| Formula | Space group | Theory | Remark | Result | experiment |
|---|---|---|---|---|---|
| Co<sub>3</sub>Al<sub>3</sub>Si<sub>4</sub> | Im-3m | DFT-r2SCAN | - | upper limit of the phonon spectrum 450 cm⁻¹; average phonon frequency ⟨ω⟩ 271 cm⁻¹; θ<sub>D</sub> (from mean phonon frequency) 520 K; width of the largest phonon bandgap 0 cm⁻¹; E<sub>ZPE</sub> 50.4 meV/atom; specific heat at constant volume at 298 K 0.579 kJ/(kg K) | - |
| S | P3<sub>2</sub>21 | r2SCAN+rVV10 | - | upper limit of the phonon spectrum 505 cm⁻¹; average phonon frequency ⟨ω⟩ 233 cm⁻¹; θ<sub>D</sub> (from mean phonon frequency) 448 K; width of the largest phonon bandgap 75 cm⁻¹; E<sub>ZPE</sub> 43.4 meV/atom; specific heat at constant volume at 298 K 0.678 kJ/(kg K) | S (orthorhombic, Fddd): Debye temperature = 165 K (0 to 10 K, calorimetric) |
| NiFeSe<sub>4</sub> | P2<sub>1</sub>/c | DFT-r2SCAN | - | upper limit of the phonon spectrum 290 cm⁻¹; highest Γ-point LO phonon wavenumber 288 cm⁻¹; average phonon frequency ⟨ω⟩ 187 cm⁻¹; θ<sub>D</sub> (from mean phonon frequency) 360 K; width of the largest phonon bandgap 0 cm⁻¹; E<sub>ZPE</sub> 34.9 meV/atom | - |
| AgSn2As3 | Cc | r2SCAN+rVV10 | may be too low, without LO-TO splitting | upper limit of the phonon spectrum 237 cm⁻¹ | - |
| TaO<sub>2</sub>I | Cmcm | r2SCAN+rVV10 | - | upper limit of the phonon spectrum 939 cm⁻¹; highest Γ-point LO phonon wavenumber 806 cm⁻¹; average phonon frequency ⟨ω⟩ 294 cm⁻¹; θ<sub>D</sub> (from mean phonon frequency) 565 K; width of the largest phonon bandgap 48 cm⁻¹; E<sub>ZPE</sub> 54.7 meV/atom | - |
| SrMnSn | P4/nmm | DFT-r2SCAN | may be too low, without LO-TO splitting | upper limit of the phonon spectrum 191 cm⁻¹ | - |
| SbP5 | Cm | r2SCAN+rVV10 | - | upper limit of the phonon spectrum 460 cm⁻¹; average phonon frequency ⟨ω⟩ 250 cm⁻¹; θ<sub>D</sub> (from mean phonon frequency) 479 K; width of the largest phonon bandgap 16 cm⁻¹; E<sub>ZPE</sub> 46.5 meV/atom; specific heat at constant volume at 298 K 0.468 kJ/(kg K) | - |
| delafossite YCuO<sub>2</sub> | R-3m | DFT-r2SCAN | - | upper limit of the phonon spectrum 732 cm⁻¹; highest Γ-point LO phonon wavenumber 725 cm⁻¹; average phonon frequency ⟨ω⟩ 302 cm⁻¹; θ<sub>D</sub> (from mean phonon frequency) 580 K; width of the largest phonon bandgap 125 cm⁻¹; E<sub>ZPE</sub> 56.2 meV/atom | - |
| NaCr3O8 | C2/m | r2SCAN+U | - | upper limit of the phonon spectrum 1057 cm⁻¹; highest Γ-point LO phonon wavenumber 1056 cm⁻¹; average phonon frequency ⟨ω⟩ 415 cm⁻¹; θ<sub>D</sub> (from mean phonon frequency) 795 K; width of the largest phonon bandgap 308 cm⁻¹; E<sub>ZPE</sub> 77.1 meV/atom | - |
| Mg<sub>2</sub>AlCr<sub>3</sub>S<sub>8</sub> | R-3m | DFT-r2SCAN | - | upper limit of the phonon spectrum 437 cm⁻¹; highest Γ-point LO phonon wavenumber 421 cm⁻¹; average phonon frequency ⟨ω⟩ 261 cm⁻¹; θ<sub>D</sub> (from mean phonon frequency) 501 K; width of the largest phonon bandgap 0 cm⁻¹; E<sub>ZPE</sub> 48.5 meV/atom | - |
| AlTa2O6 | P42/mnm | DFT-r2SCAN | - | upper limit of the phonon spectrum 834 cm⁻¹; average phonon frequency ⟨ω⟩ 398 cm⁻¹; θ<sub>D</sub> (from mean phonon frequency) 763 K; width of the largest phonon bandgap 17 cm⁻¹; E<sub>ZPE</sub> 73.9 meV/atom; specific heat at constant volume at 298 K 0.337 kJ/(kg K) | - |
| Cu4NiSi2S7 | P1 | DFT-r2SCAN | may be too low, without LO-TO splitting | upper limit of the phonon spectrum 540 cm⁻¹ | - |
| NaInBr<sub>4</sub> | P2<sub>1</sub>2<sub>1</sub>2<sub>1</sub> | r2SCAN+rVV10 | - | upper limit of the phonon spectrum 249 cm⁻¹; highest Γ-point LO phonon wavenumber 249 cm⁻¹; average phonon frequency ⟨ω⟩ 106 cm⁻¹; θ<sub>D</sub> (from mean phonon frequency) 203 K; width of the largest phonon bandgap 23 cm⁻¹; E<sub>ZPE</sub> 19.7 meV/atom | - |
| C<sub>8</sub>H<sub>4</sub>N<sub>2</sub>O<sub>2</sub> | P2<sub>1</sub>/c | r2SCAN+rVV10 | - | upper limit of the phonon spectrum 3222 cm⁻¹; highest Γ-point LO phonon wavenumber 3222 cm⁻¹; average phonon frequency ⟨ω⟩ 1022 cm⁻¹; θ<sub>D</sub> (from mean phonon frequency) 1961 K; width of the largest phonon bandgap 1537 cm⁻¹; E<sub>ZPE</sub> 190.1 meV/atom | - |
| Tl2Te3 | C2/c | r2SCAN+rVV10 | - | upper limit of the phonon spectrum 153 cm⁻¹; average phonon frequency ⟨ω⟩ 64 cm⁻¹; θ<sub>D</sub> (from mean phonon frequency) 122 K; width of the largest phonon bandgap 24 cm⁻¹; E<sub>ZPE</sub> 11.8 meV/atom; specific heat at constant volume at 298 K 0.156 kJ/(kg K) | - |
| SiSe | C2 | r2SCAN+rVV10 | has imaginary modes; may be too low, without LO-TO splitting | upper limit of the phonon spectrum 522 cm⁻¹ | - |
| MgZrWO6 | P42nm | DFT-r2SCAN | - | upper limit of the phonon spectrum 877 cm⁻¹; average phonon frequency ⟨ω⟩ 378 cm⁻¹; θ<sub>D</sub> (from mean phonon frequency) 725 K; width of the largest phonon bandgap 68 cm⁻¹; E<sub>ZPE</sub> 70.3 meV/atom; specific heat at constant volume at 298 K 0.424 kJ/(kg K) | - |
| Sr3Fe2VO9 | P-3m1 | r2SCAN+U | has imaginary modes; may be too low, without LO-TO splitting | upper limit of the phonon spectrum 787 cm⁻¹ | - |
| MoSeS | P-6m2 | r2SCAN+rVV10 | - | upper limit of the phonon spectrum 461 cm⁻¹; average phonon frequency ⟨ω⟩ 248 cm⁻¹; θ<sub>D</sub> (from mean phonon frequency) 477 K; width of the largest phonon bandgap 32 cm⁻¹; E<sub>ZPE</sub> 46.2 meV/atom; specific heat at constant volume at 298 K 0.317 kJ/(kg K) | - |
| ZnSbF7 | Imma | DFT-r2SCAN | - | upper limit of the phonon spectrum 730 cm⁻¹; highest Γ-point LO phonon wavenumber 730 cm⁻¹; average phonon frequency ⟨ω⟩ 290 cm⁻¹; θ<sub>D</sub> (from mean phonon frequency) 557 K; width of the largest phonon bandgap 77 cm⁻¹; E<sub>ZPE</sub> 54.0 meV/atom | - |
| Na<sub>2</sub>PtSe<sub>2</sub> | Cmc2<sub>1</sub> | DFT-r2SCAN | - | upper limit of the phonon spectrum 237 cm⁻¹; highest Γ-point LO phonon wavenumber 234 cm⁻¹; average phonon frequency ⟨ω⟩ 139 cm⁻¹; θ<sub>D</sub> (from mean phonon frequency) 266 K; width of the largest phonon bandgap 0 cm⁻¹; E<sub>ZPE</sub> 25.8 meV/atom | - |
| Ag3NbSe2S2 | Cmm2 | r2SCAN+rVV10 | - | upper limit of the phonon spectrum 396 cm⁻¹; highest Γ-point LO phonon wavenumber 396 cm⁻¹; average phonon frequency ⟨ω⟩ 165 cm⁻¹; θ<sub>D</sub> (from mean phonon frequency) 316 K; width of the largest phonon bandgap 88 cm⁻¹; E<sub>ZPE</sub> 30.6 meV/atom | - |
| Li<sub>4</sub>FeN<sub>2</sub> | P-1 | DFT-r2SCAN | - | upper limit of the phonon spectrum 811 cm⁻¹; highest Γ-point LO phonon wavenumber 808 cm⁻¹; average phonon frequency ⟨ω⟩ 380 cm⁻¹; θ<sub>D</sub> (from mean phonon frequency) 730 K; width of the largest phonon bandgap 87 cm⁻¹; E<sub>ZPE</sub> 70.8 meV/atom | - |
| CuCd<sub>2</sub>InS<sub>4</sub> | I-42m | DFT-r2SCAN | - | upper limit of the phonon spectrum 322 cm⁻¹; highest Γ-point LO phonon wavenumber 322 cm⁻¹; average phonon frequency ⟨ω⟩ 181 cm⁻¹; θ<sub>D</sub> (from mean phonon frequency) 347 K; width of the largest phonon bandgap 82 cm⁻¹; E<sub>ZPE</sub> 33.6 meV/atom | - |